DFT results

formula; case; theory; partial charge of the reacting Ti atom at the transition state from Bader analysis [e]; partial charge of the reacting N atom at the transition state from Bader analysis [e]; partial charge of the reacting O atom at the transition state from Bader analysis [e]
bare TiN(100); "reaction Mo(MeCp)(CO)2(NO) → O* + C8H7MoNO2* (Mo(MeCp)(CO)2(NO) = dicarbonyl(methylcyclopentadienyl)(nitrosyl)molybdenum) at a full inhibitor layer of acetylacetone (enol) (bound by Hacac → C5H7O2* + ½ H2; 3.4 per nm²), 1.78 nm² cell"; r2SCAN+rVV10; 2.02; -0.61; -0.80